Computed values

[r²SCAN] WSSe, two-dimensional (2D) nanosheet: average in-plane Young's modulus of the sheet = 135.8 N/m
[PET-OMAD-S (machine-learned potential)] Ag2CdGeSSe3 (space group P1): formation energy = -0.28 eV per atom
[GGA-PBEsol] YIrP (space group P-6m2): stiffness matrix element C13 = 101.0 GPa, stiffness matrix element C33 = 139.8 GPa, stiffness matrix element C44 = 56.49 GPa, ν_VRH = 0.342, aggregate compressional wave velocity VP = 4.787 km/s, polycrystalline shear wave velocity = 2.344 km/s
[GW (G0W0@r²SCAN)] BiN2F5 (space group Immm): theoretical direct gap Eg,dir = 6.629 eV
[vdW-DF2] InTi4NiSe8 (space group F-43m) (remark: doubtful): formation energy = -0.92 eV per atom
[HSE] Sn2BiTeSe3 (space group C2): density of states within about 0.4 eV of the Fermi energy = 0.232 states/eV per atom
[GGA-PBEsol] Ti3Mo4 (space group I4/mmm), -1.6% biaxial strain in the (001) plane: V/N = 15.3 A^3/atom
[PET-MAD-S 1.6 (machine-learned potential)] K2ScAlF4Cl4 (space group I4/mmm): stiffness matrix element C44 = 14.35 GPa, ν_VRH = 0.289, aggregate compressional wave velocity VP = 5.812 km/s, polycrystalline shear wave velocity = 3.164 km/s, θD from elastic constants = 385.4 K